DFT results

| compound | space group | case | functional | remark | result |
|---|---|---|---|---|---|
| TiB2 | P6/mmm, No. 191 | nitrogen diffusing interstitially, least favorable direction for diffusion, contained in the (001) plane | RPBE + harmonic transition-state theory on rescaled r2SCAN geometries and vibrations | not checked against measurements; one hop wasn't confirmed by a DFT saddle, so a barrier may be higher; most of the impurity would be trapped at vacancies, so a measured diffusivity would be lower; reaching this path from the most stable site may cost more | log10 of the diffusion coefficient in m²/s at 100 °C -12.0; log10 of the diffusion coefficient in m²/s at 400 °C -10.2; log10 of the diffusion coefficient in m²/s at 800 °C -9.3; activation energy for diffusion from the Arrhenius slope at 400 °C 0.30 eV; log₁₀[D₀/(m² s⁻¹)] at 400 °C -7.9 |
| Al3Ru2 | I4/mmm, No. 139 | carbon diffusing interstitially, along [001], the fastest diffusion direction | RPBE + harmonic transition-state theory on rescaled r2SCAN geometries and vibrations | not checked against measurements | log10 of the diffusion coefficient in m²/s at 100 °C -28.2; log10 of the diffusion coefficient in m²/s at 400 °C -18.1; log10 of the diffusion coefficient in m²/s at 800 °C -13.4; activation energy for diffusion from the Arrhenius slope at 400 °C 1.68 eV; log₁₀[D₀/(m² s⁻¹)] at 400 °C -5.5 |
| an extra C atom in amorphous Ta4N | - | mean over cells, no tunneling | PBEsol + harmonic transition-state theory on rescaled r2SCAN geometries and vibrations | not checked against measurements; a cell of the glass isn't fully settled; the settled glass's own saddles weren't calculated, which makes the barrier unsure; a most stable site has a host atom moved to another place, and a lower one may have been missed; the glass itself settled at a site, which makes this unsure; for H in metallic glasses such barriers are mostly above the measured ones; a learned potential made the glass; may be off by several orders of magnitude | log₁₀ D (D in m²/s) at 25 °C -48.8; log₁₀ D (D in m²/s) at 100 °C -40.3; log₁₀ D (D in m²/s) at 400 °C -25.2 |
| WC | P-6m2, No. 187 | bromine diffusing interstitially, kick-out configuration with Br in place of C at the energy minimum, transport in the fastest direction, lying within the (001) plane | PBEsol + harmonic transition-state theory on rescaled r2SCAN geometries and vibrations | not checked against measurements; the small cell strains the interstitial, raising its energy; the small cell strains the saddle, raising its energy; one saddle of the network is mostly a move of host atoms, with an assumed prefactor; a lower path may have been missed; most of the impurity would be trapped at vacancies, so a measured diffusivity would be lower | log10 of the diffusion coefficient in m²/s at 100 °C -87.6; log10 of the diffusion coefficient in m²/s at 400 °C -51.6; log10 of the diffusion coefficient in m²/s at 800 °C -35.0; activation energy for diffusion from the Arrhenius slope at 400 °C 5.96 eV; log₁₀[D₀/(m² s⁻¹)] at 400 °C -7.0 |
| RuO2 | P42/mnm, No. 136 | boron diffusing interstitially, least favorable direction for diffusion, contained in the (001) plane | r2SCAN+rVV10 + harmonic transition-state theory on rescaled r2SCAN geometries and vibrations | not checked against measurements; run without spin, though r2SCAN would give the crystal moments | log10 of the diffusion coefficient in m²/s at 100 °C -39.5; log10 of the diffusion coefficient in m²/s at 400 °C -24.6; log10 of the diffusion coefficient in m²/s at 800 °C -17.6; activation energy for diffusion from the Arrhenius slope at 400 °C 2.49 eV; log₁₀[D₀/(m² s⁻¹)] at 400 °C -6.0 |
| IrSi | Pnma, No. 62 | fluorine diffusing interstitially, ground state F_Si with the Si atom pushed out, slow axis [001] | r2SCAN+rVV10 + harmonic transition-state theory on rescaled r2SCAN geometries and vibrations | not checked against measurements; the barrier along one axis is at rougher settings; one hop wasn't confirmed by a DFT saddle, so a barrier may be higher; most of the impurity would be trapped at vacancies, so a measured diffusivity would be lower | log10 of the diffusion coefficient in m²/s at 100 °C -24.1; log10 of the diffusion coefficient in m²/s at 400 °C -16.1; log10 of the diffusion coefficient in m²/s at 800 °C -12.4; activation energy for diffusion from the Arrhenius slope at 400 °C 1.33 eV; log₁₀[D₀/(m² s⁻¹)] at 400 °C -6.1 |
| TiTaN2 | I41/amd | F migration by the interstitial mechanism, in the slowest direction, nearly isotropic | r2SCAN + harmonic transition-state theory | not checked against measurements; the real crystal is probably full of vacancies, unlike this ideal one; most of the impurity would be trapped at vacancies, so a measured diffusivity would be lower | log10 of the diffusion coefficient in m²/s at 100 °C -21.0; log10 of the diffusion coefficient in m²/s at 400 °C -14.7; log10 of the diffusion coefficient in m²/s at 800 °C -11.8; activation energy for diffusion from the Arrhenius slope at 400 °C 1.03 eV; log₁₀[D₀/(m² s⁻¹)] at 400 °C -7.0 |
| TiAlN2 | I41/amd | B migration by the interstitial mechanism, on the way B takes a site of N and pushes that atom out, in the slowest direction, along [001] | r2SCAN+rVV10 + harmonic transition-state theory on rescaled r2SCAN geometries and vibrations | not checked against measurements; most of the impurity would be trapped at vacancies, so a measured diffusivity would be lower | log10 of the diffusion coefficient in m²/s at 100 °C -18.3; log10 of the diffusion coefficient in m²/s at 400 °C -12.7; log10 of the diffusion coefficient in m²/s at 800 °C -10.2; activation energy for diffusion from the Arrhenius slope at 400 °C 0.92 eV; log₁₀[D₀/(m² s⁻¹)] at 400 °C -5.9 |
| NbN | P-6m2, No. 187 | fluorine diffusing interstitially, along [001], the fastest diffusion direction | r2SCAN + harmonic transition-state theory | not checked against measurements | log10 of the diffusion coefficient in m²/s at 100 °C -47.8; log10 of the diffusion coefficient in m²/s at 400 °C -29.2; log10 of the diffusion coefficient in m²/s at 800 °C -20.5; activation energy for diffusion from the Arrhenius slope at 400 °C 3.10 eV; log₁₀[D₀/(m² s⁻¹)] at 400 °C -6.0 |
| Ti2N | P42/mnm | He migration by the interstitial mechanism, in the slowest direction, within the (001) plane | RPBE + harmonic transition-state theory on rescaled r2SCAN geometries and vibrations | not checked against measurements; in at least one functional the barrier is too small to resolve; rough, as the barrier is comparable to kT | log10 of the diffusion coefficient in m²/s at 100 °C -15.6; log10 of the diffusion coefficient in m²/s at 400 °C -11.9; log10 of the diffusion coefficient in m²/s at 800 °C -10.2; activation energy for diffusion from the Arrhenius slope at 400 °C 0.61 eV; log₁₀[D₀/(m² s⁻¹)] at 400 °C -7.3 |
| an extra C atom in amorphous W4N | - | mean over cells, no tunneling | RPBE + harmonic transition-state theory on rescaled r2SCAN geometries and vibrations | not checked against measurements; the glass itself settled at a site, which makes this unsure; a cell of the glass isn't fully settled; the settled glass's own saddles weren't calculated, which makes the barrier unsure; a most stable site has a host atom moved to another place, and a lower one may have been missed; for H in metallic glasses such barriers are mostly above the measured ones; a learned potential made the glass; may be off by several orders of magnitude | log₁₀ D (D in m²/s) at 25 °C -44.7; log₁₀ D (D in m²/s) at 100 °C -37.1; log₁₀ D (D in m²/s) at 400 °C -23.5 |
| Ni3Si | Pm-3m, No. 221 | argon diffusing interstitially, resting state: Ar_Si + kicked-out Si | r2SCAN + harmonic transition-state theory | not checked against measurements; the lowest interstitial has a host atom off its site, which may take a high barrier to reach; in the undisturbed crystal it would dissolve less, bind to vacancies more strongly and perhaps move faster; the small cell strains the interstitial, raising its energy; the small cell strains the saddle, raising its energy; most of the impurity would be trapped at vacancies, so a measured diffusivity would be lower; reaching this path from the most stable site may cost more | log10 of the diffusion coefficient in m²/s at 100 °C -17.8; log10 of the diffusion coefficient in m²/s at 400 °C -13.6; log10 of the diffusion coefficient in m²/s at 800 °C -11.6; activation energy for diffusion from the Arrhenius slope at 400 °C 0.71 eV; log₁₀[D₀/(m² s⁻¹)] at 400 °C -8.3 |
| Ta4N5 | I4/m, No. 87 | fluorine diffusing interstitially, via kick-out of N by F, along the fastest diffusion direction, [001] | r2SCAN + harmonic transition-state theory | not checked against measurements; the barrier for three-dimensional diffusion is at rougher settings; one hop wasn't confirmed by a DFT saddle, so a barrier may be higher; most of the impurity would be trapped at vacancies, so a measured diffusivity would be lower | log10 of the diffusion coefficient in m²/s at 100 °C -45.4; log10 of the diffusion coefficient in m²/s at 400 °C -27.9; log10 of the diffusion coefficient in m²/s at 800 °C -19.8; activation energy for diffusion from the Arrhenius slope at 400 °C 2.91 eV; log₁₀[D₀/(m² s⁻¹)] at 400 °C -6.1 |
| Os | P63/mmc | N migration by the interstitial mechanism, in the slowest direction, within the (001) plane | r2SCAN + harmonic transition-state theory | this method missed its lab check on diffusivities; reaching this path from the most stable site may cost more | log10 of the diffusion coefficient in m²/s at 100 °C -29.0; log10 of the diffusion coefficient in m²/s at 400 °C -18.8; log10 of the diffusion coefficient in m²/s at 800 °C -14.1; activation energy for diffusion from the Arrhenius slope at 400 °C 1.70 eV; log₁₀[D₀/(m² s⁻¹)] at 400 °C -6.1 |
| Pd | Fm-3m, No. 225 | bromine diffusing interstitially | PBEsol + harmonic transition-state theory on rescaled r2SCAN geometries and vibrations | not checked against measurements; run without spin, though r2SCAN would give the crystal moments; the small cell strains the interstitial, raising its energy; the small cell strains the saddle, raising its energy; the barrier differs much at the rougher settings that chose the path; most of the impurity would be trapped at vacancies, so a measured diffusivity would be lower | log10 of the diffusion coefficient in m²/s at 100 °C -13.7; log10 of the diffusion coefficient in m²/s at 400 °C -10.2; log10 of the diffusion coefficient in m²/s at 800 °C -8.6; activation energy for diffusion from the Arrhenius slope at 400 °C 0.59 eV; log₁₀[D₀/(m² s⁻¹)] at 400 °C -5.8 |
| single Br atom inserted into amorphous TiSi | - | averaged over cells, tunneling neglected | PBEsol + harmonic transition-state theory on rescaled r2SCAN geometries and vibrations | not checked against measurements; a site's energy may be too low, if the glass itself settled; a most stable site has a host atom moved to another place, and a lower one may have been missed; a saddle's energy may be too low, if the glass itself settled; an unconverged hop may be higher; the chain of hops may not join up in DFT; mostly host atoms move at a saddle, so the prefactor is poor; for H in metallic glasses such barriers are mostly above the measured ones; a learned potential made the glass; may be off by several orders of magnitude | log₁₀ D (D in m²/s) at 25 °C -57.9; log₁₀ D (D in m²/s) at 100 °C -47.7; log₁₀ D (D in m²/s) at 400 °C -29.6 |
| TiSi2 | Cmcm, No. 63 | bromine diffusing interstitially, in its stable configuration Br displaces Si and occupies its site, along [001], where diffusion is fastest | r2SCAN+rVV10 + harmonic transition-state theory on rescaled r2SCAN geometries and vibrations | not checked against measurements; the lowest interstitial has a host atom off its site, which may take a high barrier to reach; the small cell strains the saddle, raising its energy; the barrier for three-dimensional diffusion is at rougher settings; one hop wasn't confirmed by a DFT saddle, so a barrier may be higher; a lower path may have been missed; most of the impurity would be trapped at vacancies, so a measured diffusivity would be lower; reaching this path from the most stable site may cost more | log10 of the diffusion coefficient in m²/s at 100 °C -28.4; log10 of the diffusion coefficient in m²/s at 400 °C -18.8; log10 of the diffusion coefficient in m²/s at 800 °C -14.2; activation energy for diffusion from the Arrhenius slope at 400 °C 1.62 eV; log₁₀[D₀/(m² s⁻¹)] at 400 °C -6.7 |
| TiSi | Pnma | S migration by the interstitial mechanism, in the slowest direction, along [001] | PBEsol + harmonic transition-state theory on rescaled r2SCAN geometries and vibrations | not checked against measurements; most of the impurity would be trapped at vacancies, so a measured diffusivity would be lower | log10 of the diffusion coefficient in m²/s at 100 °C -37.1; log10 of the diffusion coefficient in m²/s at 400 °C -23.2; log10 of the diffusion coefficient in m²/s at 800 °C -16.8; activation energy for diffusion from the Arrhenius slope at 400 °C 2.30 eV; log₁₀[D₀/(m² s⁻¹)] at 400 °C -6.1 |
| single C atom inserted into amorphous TaC | - | averaged over cells, tunneling neglected | PBEsol + harmonic transition-state theory on rescaled r2SCAN geometries and vibrations | not checked against measurements; the glass itself settled at a site, which makes this unsure; a cell of the glass isn't fully settled; the settled glass's own saddles weren't calculated, which makes the barrier unsure; a most stable site has a host atom moved to another place, and a lower one may have been missed; the chain of hops may not join up in DFT; exchange with the host's own atoms wasn't searched, and may be easier; for H in metallic glasses such barriers are mostly above the measured ones; a learned potential made the glass; may be off by several orders of magnitude | log₁₀ D (D in m²/s) at 25 °C -59.6; log₁₀ D (D in m²/s) at 100 °C -49.0; log₁₀ D (D in m²/s) at 400 °C -30.2 |
| Ni2Si | Pnma, No. 62 | bromine diffusing interstitially, in its stable configuration Br displaces Si and occupies its site, along [001], where diffusion is fastest | r2SCAN + harmonic transition-state theory | not checked against measurements; the whole cell distorts with the interstitial, so it may depend much on the cell's size; the small cell strains the interstitial, raising its energy; the small cell strains the saddle, raising its energy; the whole cell distorts at a saddle, so it may depend much on the cell's size; one saddle of the network is mostly a move of host atoms, with an assumed prefactor; an unconverged hop may be higher; a lower path may have been missed; most of the impurity would be trapped at vacancies, so a measured diffusivity would be lower | log10 of the diffusion coefficient in m²/s at 100 °C -19.4; log10 of the diffusion coefficient in m²/s at 400 °C -13.8; log10 of the diffusion coefficient in m²/s at 800 °C -11.4; activation energy for diffusion from the Arrhenius slope at 400 °C 0.90 eV; log₁₀[D₀/(m² s⁻¹)] at 400 °C -7.1 |
| NbSi2 | P6222 | C migration by the interstitial mechanism, in the slowest direction, along [001] | r2SCAN + harmonic transition-state theory | not checked against measurements | log10 of the diffusion coefficient in m²/s at 100 °C -22.5; log10 of the diffusion coefficient in m²/s at 400 °C -15.4; log10 of the diffusion coefficient in m²/s at 800 °C -12.0; activation energy for diffusion from the Arrhenius slope at 400 °C 1.19 eV; log₁₀[D₀/(m² s⁻¹)] at 400 °C -6.5 |
| TaN | P-62m, No. 189 | bromine diffusing interstitially, Br on the N site with that N atom displaced, slowest direction, in the (001) plane | RPBE + harmonic transition-state theory on rescaled r2SCAN geometries and vibrations | not checked against measurements; the small cell strains the interstitial, raising its energy; the small cell strains the saddle, raising its energy; one saddle of the network is mostly a move of host atoms, with an assumed prefactor; a lower path may have been missed; most of the impurity would be trapped at vacancies, so a measured diffusivity would be lower | log10 of the diffusion coefficient in m²/s at 100 °C -64.3; log10 of the diffusion coefficient in m²/s at 400 °C -38.2; log10 of the diffusion coefficient in m²/s at 800 °C -26.1; activation energy for diffusion from the Arrhenius slope at 400 °C 4.34 eV; log₁₀[D₀/(m² s⁻¹)] at 400 °C -5.8 |
| Ta2C | P-3m1 | Cl migration by the interstitial mechanism, at rest Cl takes a site of C and pushes that atom out, in the slowest direction, along [001] | r2SCAN+rVV10 + harmonic transition-state theory on rescaled r2SCAN geometries and vibrations | not checked against measurements; the lowest interstitial has a host atom off its site, which may take a high barrier to reach; in the undisturbed crystal it would dissolve less, bind to vacancies more strongly and perhaps move faster; one saddle of the network is mostly a move of host atoms, with an assumed prefactor; one hop wasn't confirmed by a DFT saddle, so a barrier may be higher; most of the impurity would be trapped at vacancies, so a measured diffusivity would be lower; reaching this path from the most stable site may cost more | log10 of the diffusion coefficient in m²/s at 100 °C -57.7; log10 of the diffusion coefficient in m²/s at 400 °C -35.1; log10 of the diffusion coefficient in m²/s at 800 °C -24.6; activation energy for diffusion from the Arrhenius slope at 400 °C 3.76 eV; log₁₀[D₀/(m² s⁻¹)] at 400 °C -7.0 |
| Ti5Si3 | P63/mcm | He migration by the interstitial mechanism, in the fastest direction, along [001] | r2SCAN+rVV10 + harmonic transition-state theory on rescaled r2SCAN geometries and vibrations | not checked against measurements | log10 of the diffusion coefficient in m²/s at 100 °C -9.8; log10 of the diffusion coefficient in m²/s at 400 °C -7.5; log10 of the diffusion coefficient in m²/s at 800 °C -6.4; activation energy for diffusion from the Arrhenius slope at 400 °C 0.39 eV; log₁₀[D₀/(m² s⁻¹)] at 400 °C -4.6 |
| NiSi2 | Fm-3m, No. 225 | carbon diffusing interstitially | PBEsol + harmonic transition-state theory on rescaled r2SCAN geometries and vibrations | not checked against measurements; most of the impurity would be trapped at vacancies, so a measured diffusivity would be lower | log10 of the diffusion coefficient in m²/s at 100 °C -13.2; log10 of the diffusion coefficient in m²/s at 400 °C -10.3; log10 of the diffusion coefficient in m²/s at 800 °C -8.9; activation energy for diffusion from the Arrhenius slope at 400 °C 0.49 eV; log₁₀[D₀/(m² s⁻¹)] at 400 °C -6.6 |
| Ta2N | P-31m, No. 162 | bromine diffusing interstitially, fast-diffusion direction, parallel to the (001) plane | r2SCAN + harmonic transition-state theory | not checked against measurements; the lowest interstitial has a host atom off its site, which may take a high barrier to reach; in the undisturbed crystal it would dissolve less, bind to vacancies more strongly and perhaps move faster; the small cell strains the interstitial, raising its energy; the small cell strains the saddle, raising its energy; most of the impurity would be trapped at vacancies, so a measured diffusivity would be lower; reaching this path from the most stable site may cost more | log10 of the diffusion coefficient in m²/s at 100 °C -16.4; log10 of the diffusion coefficient in m²/s at 400 °C -12.5; log10 of the diffusion coefficient in m²/s at 800 °C -10.6; activation energy for diffusion from the Arrhenius slope at 400 °C 0.65 eV; log₁₀[D₀/(m² s⁻¹)] at 400 °C -7.6 |
| MoSi2 | I4/mmm, No. 139 | oxygen diffusing interstitially, fast-diffusion direction, parallel to the (001) plane | r2SCAN+rVV10 + harmonic transition-state theory on rescaled r2SCAN geometries and vibrations | not checked against measurements | log10 of the diffusion coefficient in m²/s at 100 °C -18.0; log10 of the diffusion coefficient in m²/s at 400 °C -12.5; log10 of the diffusion coefficient in m²/s at 800 °C -10.0; activation energy for diffusion from the Arrhenius slope at 400 °C 0.91 eV; log₁₀[D₀/(m² s⁻¹)] at 400 °C -5.7 |
| RhSi | Pnma | Cl migration by the interstitial mechanism, at rest Cl takes a site of Si and pushes that atom out, in the slowest direction, along [100] | r2SCAN+rVV10 + harmonic transition-state theory on rescaled r2SCAN geometries and vibrations | not checked against measurements; the small cell strains the saddle, raising its energy; the barrier for three-dimensional diffusion is at rougher settings; one hop wasn't confirmed by a DFT saddle, so a barrier may be higher; most of the impurity would be trapped at vacancies, so a measured diffusivity would be lower | log10 of the diffusion coefficient in m²/s at 100 °C -27.8; log10 of the diffusion coefficient in m²/s at 400 °C -18.4; log10 of the diffusion coefficient in m²/s at 800 °C -14.1; activation energy for diffusion from the Arrhenius slope at 400 °C 1.55 eV; log₁₀[D₀/(m² s⁻¹)] at 400 °C -6.8 |
| Re | P63/mmc, No. 194 | nitrogen diffusing interstitially, least favorable direction for diffusion, contained in the (001) plane | r2SCAN+rVV10 + harmonic transition-state theory on rescaled r2SCAN geometries and vibrations | the same calculation in r2SCAN missed its lab check on diffusivities | log10 of the diffusion coefficient in m²/s at 100 °C -32.8; log10 of the diffusion coefficient in m²/s at 400 °C -20.6; log10 of the diffusion coefficient in m²/s at 800 °C -15.0; activation energy for diffusion from the Arrhenius slope at 400 °C 2.03 eV; log₁₀[D₀/(m² s⁻¹)] at 400 °C -5.4 |
| NbB2 | P6/mmm, No. 191 | hydrogen diffusing interstitially, [001] direction, where diffusion is slowest, tunnelling not included | RPBE + harmonic transition-state theory on rescaled r2SCAN geometries and vibrations | not checked against measurements; the real crystal is probably full of vacancies, unlike this ideal one; most of the impurity would be trapped at vacancies, so a measured diffusivity would be lower | log10 of the diffusion coefficient in m²/s at 100 °C -21.3; log10 of the diffusion coefficient in m²/s at 400 °C -14.4; log10 of the diffusion coefficient in m²/s at 800 °C -11.2; activation energy for diffusion from the Arrhenius slope at 400 °C 1.15 eV; log₁₀[D₀/(m² s⁻¹)] at 400 °C -5.8 |